- Heusler Ru2CrSn: r2SCAN, for the best-conducting or the mean polarisation photon energy at which the imaginary part of the interband dielectric function reaches 1 (highest-conductivity polarization or polarization average) 0.52 eV
- Ba4Bi3O11 [Amm2]: r2SCAN, for the best-conducting or the mean polarisation photon energy at which the imaginary part of the interband dielectric function reaches 1 (highest-conductivity polarization or polarization average) 1.43 eV, ħω_p of the lowest plasmon (most conductive polarisation or polarisation average) 0.68 eV